rhombohedral ordered In0.4Al0.6As0.2Sb0.8 (space group R3m, rhombohedral) by MACE-MPA-0 (machine-learned potential) → elastic constant C44 18.14 GPa
Sn2GeSe6 (space group R-3) by PET-OMAD-S+D3(BJ) (machine-learned potential) → elastic constant C44 13.19 GPa, Poisson's ratio (Hill average) 0.334
tetragonal ordered Hf0.5Zr0.5GeO4 (space group I-4, tetragonal) by MACE-MPA-0+D3(BJ) (machine-learned potential) → elastic constant C44 77.62 GPa, Poisson's ratio (Hill average) 0.312, longitudinal speed of sound in a polycrystal 6.964 km/s, transverse speed of sound in a polycrystal 3.642 km/s, elastic Debye temperature 553.0 K
hexagonal WHfN2 (space group P-6m2, hexagonal) by SevenNet-l3i5 (machine-learned potential) → elastic constant C44 98.70 GPa, Poisson's ratio (Hill average) 0.375, longitudinal speed of sound in a polycrystal 5.957 km/s, transverse speed of sound in a polycrystal 2.665 km/s, elastic Debye temperature 399.1 K